First-principles data

Zr2TiIr2RhIn3 [Amm2, orthorhombic] by r²SCAN → energy of mixing from Zr3Ir2RhIn3 and Ti3Ir2RhIn3 in the P-62m structure 13.69 meV/atom